Simulation summary

Crystal; Space group; Theory; Remark; Mixing enthalpy with respect to Fm-3m HfN and Fm-3m NbN [meV per atom]
Hf₃NbN₄; Pm-3m, No. 221; DFT (PBEsol); doubtful: the cell and its end members may not have kept one structure; 3.511